DFT results

compound  symmetry  case  theory  remark  top optical phonon [cm-1]
orthorhombic GaAlB2Sb4  Pmm2, orthorhombic  +1% (001) biaxial strain  optPBE-vdW  without LO-TO splitting  486
tetragonal MgSc2Pd3  P4/mmm, tetragonal  uniaxially strained by +3.6% along [110]  DFT-HSE06  without LO-TO splitting  285